DFT results

According to PET-OMAD-S (machine-learned potential), copper thiophosphate (Pm) (-0.8% (001) biaxial strain) has a strain-induced change in total energy of 0.916 meV/atom and a mean in-plane normal stress in the tension-positive convention of -1.131 GPa. At the MACE-MPA-0 (machine-learned potential) level, MoAs (P63/mmc) shows a volume of 16.0 Å³/atom. At the PBEsol level, NiCo2Fe (P-6m2) shows a formation enthalpy of 0.04 eV atom⁻¹. According to optB88-vdW, Mo3WS3Te5 (Cm) (remark: doubtful: it includes the strain energy of another functional's geometry) has a formation enthalpy of -0.46 eV atom⁻¹. At the PBE level, Sn3Si2 (R3m) shows a formation enthalpy of 0.17 eV atom⁻¹. According to PET-MAD-S 1.6 (machine-learned potential), Zn3S2Se (Cm) (-2.4% uniaxial strain along [100]) has a volume of 20.4 Å³/atom. According to RPBE+D3, GeSi3O8 (Immm) has a volume of 8.4 Å³/atom. At the LDA level, CuMgPBr (P4/mmm) shows an average DOS within approximately ±0.2 eV of the Fermi level of 0.565 states/eV per atom and a Fermi velocity averaged over the Fermi surface of 4.462 10⁵ m/s.